Calculated properties

Within PBEsol ΔSCF on r2SCAN geometries, a Hf atom (bonded to 7 O at 2.01 to 2.23 Å; 3.4 Å from the defect's centre; 3.7 Å into the monoclinic HfO2(010) from the electrode's outer plane) at La on Hf's site (3.0 Å into the monoclinic HfO2(010) from the electrode's outer plane) in a stack of MIM structure with a monoclinic HfO₂(010) dielectric, TiN(001) electrodes and 7.5 × 10¹⁴ cm⁻² of excess O (remark: atoms' shifts narrowly missed their lab check; one small model of the interface; includes a wider rearrangement of the stack; the oxide's binding energies are probably too high) is found to have a Hf 4f binding energy relative to gas-phase HfF₄ (solid referenced to the Fermi level, gas to the vacuum level) of -9.57 eV.